We ran BLYP on rock-salt silver monochloride and found that its highest Γ-point phonon frequency of the simulation cell is 75.81 cm^-1.
When NbTaSrLi2O7 (I4mm, tetragonal) ((1+1) SL) is calculated with SevenNet-l3i5 (machine-learned potential), the highest Γ-point phonon frequency of the simulation cell is 767.2 cm^-1.
When HfTiO4 (Cmmm) (1 + 1 superlattice) is calculated with GGA-PBEsol, the highest Γ-point phonon frequency of the simulation cell is 800.0 cm^-1.
We ran PET-OMAD-S (machine-learned potential) on Pb4Zn (Ccce, orthorhombic) and found that its highest Γ-point phonon frequency of the simulation cell is 135.7 cm^-1.
When CsLaHfZrO6 (Cm) (1 + 1 superlattice) is calculated with MACE-MPA-0+D3(BJ) (machine-learned potential), the highest Γ-point phonon frequency of the simulation cell is 742.9 cm^-1.
We ran PBE+D3(BJ) on WMoSe2Te2 (P-6m2, hexagonal) ((1+1) SL) and found that its highest Γ-point phonon frequency of the simulation cell is 336.1 cm^-1, its directionally averaged hole effective mass (harmonic mean) is 0.589 m_e, its Voigt–Reuss–Hill shear modulus is 43.84 GPa, its Young's modulus E in the Hill approximation is 103.5 GPa, its elastic stiffness c11 is 168.4 GPa and its elastic stiffness c12 is 31.84 GPa.
When CrSiMo2N4 (P-6m2, hexagonal) ((1+1) SL) is calculated with SevenNet-0 (machine-learned potential), the highest Γ-point phonon frequency of the simulation cell is 743.4 cm^-1.
We ran GGA-PBE on In2Ga2P2SbAs (P3m1) (1 + 1 superlattice) and found that its highest Γ-point phonon frequency of the simulation cell is 332.9 cm^-1.
We ran MACE-MPA-0 (machine-learned potential) on AgNiMo2 (Pmm2, orthorhombic) and found that its highest Γ-point phonon frequency of the simulation cell is 209.6 cm^-1.
When ordered Al0.5Ga0.5Sb (C222, orthorhombic) is calculated with PET-OMat-S (machine-learned potential), the highest Γ-point phonon frequency of the simulation cell is 240.6 cm^-1.
When In3PAs2 (Imm2, orthorhombic) is calculated with GGA-PBEsol, the highest Γ-point phonon frequency of the simulation cell is 306.0 cm^-1.
We ran GGA-PBEsol on GaAlPAs (R3m, rhombohedral) ((1+1) SL) and found that its highest Γ-point phonon frequency of the simulation cell is 421.5 cm^-1.